{"formula": "amorphous InGaZnO4", "case": "O atom (bonded to 1 In, 1 Ga and 2 Zn; 3.10 Å from the defect) at interstitial H (charge -1; as a hydroxyl; nearest metals Ga at 2.6 Å, Zn at 2.6 Å, Zn at 2.7 Å, In at 3.0 Å and Ga at 3.2 Å)", "xc": "LAK on r²SCAN geometries", "remark": "such values missed their lab check; a learned potential made the glass; it may ionize in a larger cell; metals trap two of the electrons, and in HSE06 such forms are almost never as stable as charge +1; includes a lasting rearrangement of the glass", "¹⁷O QCC (C_Q) [MHz]": -2.63}